Simulation summary

r²SCAN+rVV10 predicts that Sb₃TeI₄Cl₃ [P3m1] has an exfoliation energy of 10.9 meV/Å², an exfoliation energy of 60 meV/atom, a layer step in vacuum level of 0.54 eV and a layer thickness between outermost nuclei of 3.88 Å.
r²SCAN gives the MgHfRhIr(110) surface [F-43m] (outermost layer MgHfRhIr, subsurface MgHfRhIr) an outer atoms move out from slab middle (Mg) of 0.32 Å, an outer atoms move out from slab middle (Hf) of -0.07 Å, an outer atoms move out from slab middle (Rh) of -0.11 Å and an outer atoms move out from slab middle (Ir) of -0.11 Å.
r²SCAN predicts that the KPrF₄(101) surface [Pnma] (outermost layer F, subsurface half a layer of F, K, half a layer of F and Pr) (remark: 4f levels left out) has a filled surface states above valence top of 0.28 eV, an empty surface states below conduction bottom of 1.10 eV and a tensile surface stress averaged over directions of 0.8 N/m.
r²SCAN with HSE06 band edges predicts that interstitial H in BaCu6Ge2S8 [Pbcm] (in the growth that favours it most) has a formation energy with Fermi level in mid gap of 1.82 eV.